Simulation summary

1. Ba$_{3}$SnN (space group No. 221): v2-sregTM DOS near E$_{F}$ (about ±0.4 eV) 1.216 states/eV per atom
2. Hf$_{2}$Zr$_{2}$TaSe$_{10}$ (space group No. 164): HSE06+D3(BJ) DOS near E$_{F}$ (about ±0.4 eV) 0.184 states/eV per atom
3. Sb$_{2}$AsS$_{2}$ (space group No. 12), $\mathrm{In_{Sb}}$ defect (3-fold site), sublattice concentration 1/12: rVV10 (remark: doubtful: the average over energy may be far from the value at the Fermi level itself, and can even change the other way) DOS near E$_{F}$ (about ±0.4 eV) 0.062 states/eV per atom
4. Hf$_{4}$GaSi (space group No. 97): r2SCAN+SOC DOS near E$_{F}$ (about ±0.4 eV) 0.686 states/eV per atom
5. ordered Sn$_{0.5}$Si$_{0.5}$Pb$_{2}$ (space group No. 8): r2SCAN meta-GGA DOS near E$_{F}$ (about ±0.4 eV) 0.217 states/eV per atom
6. LaIrAl$_{6}$ (space group No. 123), $\mathrm{Y_{La}}$ defect, sublattice concentration 1/4: r2SCAN+SOC DOS near E$_{F}$ (about ±0.4 eV) 0.308 states/eV per atom
7. Pt₆VW (space group P6̄m2), neutral interstitial hydrogen, 24-atom supercell: r2SCAN meta-GGA DOS near E$_{F}$ (about ±0.4 eV) 0.702 states/eV per atom
8. ordered In$_{1.5}$Ga$_{0.5}$NAs (space group No. 35): TM DOS near E$_{F}$ (about ±0.4 eV) 0.151 states/eV per atom